DFT results

Pt3Rh (space group Pm-3m)
functional: PBEsol
formation energy per atom: -0.01 eV/atom

KNbS3 (space group Amm2)
functional: r2SCAN
remark: doubtful: it relaxed to a cell whose proportions differ from the given one's by over 8%
computed smallest direct gap: 1.437 eV